DFT results

[DFT (PBEsol)] orthorhombic Cu2AlBS4 (Aem2, orthorhombic): conduction-band effective mass = 0.51 m₀
[PET-OMat-S (machine-learned potential)] orthorhombic Pt3Rh3Al2 (Pmmm, orthorhombic) (remark: without LO-TO splitting): ω_max(Γ) = 265 cm^-1
[HSE06 hybrid DFT] Al2GeS (I-42d): E_f = -0.48 eV/atom
[SevenNet-l3i5 (machine-learned potential)] rhombohedral RbPtF6 (R-3m, rhombohedral): lowest optical phonon frequency at Γ (imaginary shown as negative) = -38.86 cm^-1
[mBEEF] orthorhombic BaMg3O4 (Cmmm, orthorhombic): calculated band gap E_g = 2.96 eV
[HSE06 hybrid DFT] rhombohedral Mg3Hg4Se2Te5 (R3m, rhombohedral), under uniaxial strain of -0.8% in the [0001] direction: calculated band gap E_g = 0.59 eV
[DFT (PBEsol)] orthorhombic BaZn2Si (Pmmn, orthorhombic): density of states N(E) averaged over approximately E_F ± 0.2 eV = 0.411 states/eV per atom, shear modulus (VRH average) = 30.75 GPa, VRH Young's modulus = 77.31 GPa, structural energy difference relative to the R3m form = -16.10 meV/atom, isotropic Poisson ratio (VRH) = 0.257, speed of sound (longitudinal, polycrystalline) = 4.052 km s⁻¹
[revTPSS] AgNiCuAl (Pmmm): density of states N(E) averaged over approximately E_F ± 0.2 eV = 0.420 states/eV per atom, average Fermi velocity = 6.066 10⁵ m/s
[DFT (PBEsol)] CoAg3Sn4 (P-3m1): volume per atom = 20.7 Å³ per atom
[DFT-LDA] tetragonal HfTiAg3 (P4mm, tetragonal): density of states N(E) averaged over approximately E_F ± 0.2 eV = 0.549 states/eV per atom, degree of spin polarisation around E_F = 3.19 %, maximum local spin moment = 0.474 μ_B
[DFT (PBEsol)] orthorhombic MnFe8Pd2Ni (Pmm2, orthorhombic), uniaxially strained by +2.4% along [001], zero transverse strain (remark: doubtful): density of states N(E) averaged over approximately E_F ± 0.4 eV = 1.109 states/eV per atom, degree of spin polarisation around E_F = -26.38 %, maximum local spin moment = 2.721 μ_B, strain-induced change in total energy = 4.852 meV/atom, uniaxial stress σ (positive in tension) = 5.226 GPa
[r2SCAN meta-GGA] Ga2Al2PSb3 (C2): P-site bond length averaged over the 4 nearest neighbours = 2.404 Å
[r2SCAN meta-GGA] cubic NiRu (Pm-3m, cubic), lattice fixed to that of NiCu: density of states N(E) averaged over approximately E_F ± 0.2 eV = 0.918 states/eV per atom, average Fermi velocity = 5.158 10⁵ m/s, elastic constant C11 = 407.3 GPa, elastic constant C12 = 451.1 GPa, elastic constant C44 = 285.2 GPa, maximum local spin moment = 0.000 μ_B
[r2SCAN meta-GGA] V4O5 (I4/m): volumetric mass density = 4.980 g/cm³, avg. NN distance r_NN = 2.043 Å, cell length a = 6.767 Å, unit-cell parameter c = 4.133 Å, V-site bond length averaged over the 6 nearest neighbours = 2.093 Å
[non-SCC DFTB (tight binding)] SiO2 (Ia-3d), +1.5% biaxial strain in the (111) plane: strain-induced change in total energy = 3.357 meV/atom, ⟨σ_∥⟩ (tension positive) = 2.214 GPa
[r²SCAN+rVV10] ScSi2 (Cmcm): density of states N(E) averaged over approximately E_F ± 0.2 eV = 0.354 states/eV per atom